DFT results

Compound & Space group & Theory & Formation enthalpy [eV per atom] & lab value \\
\hline
Mn2ZnPo4 & Fd-3m & DFT-r2SCAN & -0.24 & - \\
monoclinic TmNi2B2 & No. 15 & DFT-PBE & -0.58 & - \\
RbKYNbO5 & P4/nmm & DFT-r2SCAN & -2.86 & - \\
CrF$_3$ & P6$_3$/mmc & DFT-PBE & -2.57 & CrF3 (R-3c): formation enthalpy = -265.2 kcal/mol (298 K) \\
NpAu2Si2 & I4/mmm & DFT-r2SCAN & -0.52 & - \\
AgAuBr$_2$Cl$_2$ & P2$_1$/c & rev-vdW-DF2 & -0.31 & - \\
In2TiBr6 & P-3 & r2SCAN+rVV10 & -1.09 & - \\
Y$_2$Ni$_2$In & Cmmm & DFT-PBE & -0.54 & - \\
VF$_3$ & Pm$\bar{3}$m & DFT-r2SCAN & -3.25 & VF3 (R-3c): formation enthalpy = -1297 kJ/mol (298.15 K) \\
ThNTe$_2$ & Cmcm & rev-vdW-DF2 & -1.12 & - \\
MgMn2O4 & I41/amd & PBE+U & -2.26 & - \\
TlSmTe2 & R-3m & r2SCAN+rVV10 & -1.25 & - \\
Rb$_2$GeBr$_6$ & Fm$\bar{3}$m & DFT-r2SCAN & -1.25 & - \\
Ba2BiO & I4/m & DFT-PBE & -1.79 & - \\
LuSI & Pmmn & r2SCANh & -2.06 & - \\
LiCo$_3$Rh$_4$ & Im$\bar{3}$m & DFT-r2SCAN & -0.07 & - \\